Simulation summary

Formula  System  Theory  Remark  Electric quadrupole coupling constant C_Q of the O-17 nucleus [MHz]  EFG asymmetry parameter η
low-density amorphous InGaZnO4 (4.75 g/cm³)  O atom (bonded to 1 In, 1 Ga and 2 Zn; 2.61 Å from the defect) at an O vacancy (charge +2; the missing O was bonded to 1 In, 1 Ga and 2 Zn; nearest metals Zn at 2.0 Å, Ga at 2.1 Å, Zn at 2.1 Å, In at 2.9 Å and Zn at 3.1 Å)  r2SCAN  such values missed their lab check; a learned potential made the glass  2.92  0.39